First-principles data

| crystal | space group | case | theory | remark | result |
|---|---|---|---|---|---|
| polar orthorhombic (Pca21) ZrO2 with Sc on 3.12% of the cation sites and Ta on 3.12% of the cation sites | - | stress-free, one quasi-random Zr30ScTaO64 cell, uniform polarization reversal with oxygen crossing the cation planes, through Pbcm | r²SCAN | the same calculation in r2SCAN+rVV10 missed its lab check; real films switch at far lower fields | theoretical intrinsic coercivity from the steepest slope of the polarization-reversal path, forward 14.7 MV/cm; E_c (intrinsic, max. path slope, backward) 14.7 MV/cm |
| gas-phase ion-pair formation e⁻ + AlMe2(AsH3) → AlMe(AsH3)⁺ + CH3⁻ + e⁻ | - | - | CCSD(T)//ωB97X-D3(BJ) | not checked against measurements | thermochemical threshold E_th(0 K) 8.81 eV |
| Si3Ge (P-4m2) with In on 1.56% of the Ge sites (1.9×10²⁰ cm⁻³) | - | ordered alloy, periodic array of neutral dopants, at the undoped r2SCAN lattice, no spin-orbit coupling | TASK on r2SCAN geometries | the same calculation in HSE06 missed its lab check; the mass is rough, as the band is strongly mixed | hole optical effective mass 0.305 m0; unscreened Drude plasma energy 0.923 eV |
| SiO2/Si0.75Ge0.25(110) strained to Si | - | O atom (bonded to 2 Si at 1.63 to 1.67 Å with an angle of 127°; 3.2 Å from the defect's centre; 0.9 Å into the amorphous SiO2 from the interface) at a Si dangling bond (backed by two Si and one Ge) (charge 0; spin moment 1 μB; 0.9 Å into the Si0.75Ge0.25 from the interface) in a stack | r2SCAN ΔSCF on HSE06 geometries | atoms' shifts narrowly missed their lab check; one small model of the interface; the mean of any spin-split line | O 1s binding energy shift relative to the average inside the defect-free amorphous SiO2 -1.06 eV |
| Si3N4 | P63/m | β-Si3N4-type structure, in biaxial tension in (10-10), equal strains in the plane, free along its normal | PBEsol | - | in-plane Cauchy stress (σ_1 + σ_2)/2 under 11% biaxial strain 36.9 GPa; in-plane Cauchy stress (σ_1 + σ_2)/2 under 11.5% biaxial strain 37.5 GPa; in-plane Cauchy stress (σ_1 + σ_2)/2 under 11.8% biaxial strain 37.7 GPa |
| B adatom on Mo(110) | - | B at its most stable site, 1.8 atoms/nm² | rev-vdW-DF2 | - | B height above the topmost atoms of the clean surface 1.27 Å; minimum B–Mo interatomic distance 2.09 Å; Bader charge of the boron atom -0.62 e |
| CH3N(CH)CH3(a) → CH3N(C)CH3(a) + H(a) on the Ru(0001) facet | - | - | r2SCAN+rVV10//rev-vdW-DF2 | the same calculation in rev-vdW-DF2 missed its lab check; the top lies below the separated reactants or products | reaction barrier measured from the adsorbed reactant -0.01 eV |
| m-ZrO2 (001) slab in vacuum (P21/c, 3 cation layers) | - | bare surfaces | r2SCAN+rVV10 | this method missed its lab check; it may have no barrier to the lower form; only metastable | expansion (+) or contraction (−) of the 1–2 cation layer spacing relative to bulk (numbering starts at the face with the higher vacuum level) 1.9 %; expansion (+) or contraction (−) of the 2–3 cation layer spacing relative to bulk (numbering starts at the face with the higher vacuum level) 0.9 % |